{"compound": "C", "system": "sheet", "method": "PBE+D3(BJ)", "work function [eV]": 4.2}
{"compound": "WGeSi", "system": "(110) surface slab, ~12 Å thick, outermost Ge replaced by Pt", "method": "DFT-PBE", "work function [eV]": 5.0}
{"compound": "AuCuFe2Bi2", "space_group": "P-4m2", "system": "(001) surface, 22.7 Å film", "method": "DFT-PBEsol", "work function [eV]": 3.8}
{"compound": "PtPdSi2 (platinum palladium silicide)", "space_group": "Pmc21", "system": "(010) face, t_film = 18.2 Å", "method": "revPBE", "work function [eV]": 4.5}